DFT results

According to r²SCAN+rVV10, Bi₅Al₃Br₁₂ (space group R3̄c) has an effective mass of electrons of 3.90 m0.
At the r²SCAN level, the 193Ir Mössbauer spectrum of Co2NiIr2 (space group P-1) shows an average isomer shift relative to Ir metal of 0.67 mm/s.